| compound | system | theory | remark | lg of the substrate-to-substrate uptake rate ratio, W(110) divided by SiO<sub>2</sub>, T = 150 °C | lg of the substrate-to-substrate uptake rate ratio, W(110) divided by SiO<sub>2</sub>, T = 250 °C | lg of the substrate-to-substrate uptake rate ratio, W(110) divided by SiO<sub>2</sub>, T = 350 °C |
|---|---|---|---|---|---|---|
| clean W(110) surface versus an a-SiO<sub>2</sub> surface with 4.1 OH groups per nm² | initial uptake of (tert-butylimido)tris(dimethylamido)tantalum after the inhibitor aniline (100 Pa; a full layer wherever it stays), precursor at 10 Pa | transition-state theory on optB88-vdW//r2SCAN+rVV10 (no better than guessing on published processes) | r2SCAN+rVV10 missed its lab check on sticking probabilities; first steps on ideal surfaces, not a film's selectivity; one patch of a glass that a learned potential made; the slab has a lower form; this approach missed its lab check on selectivity; uptake on W(110) is rough | -2.0 | -3.7 | -4.8 |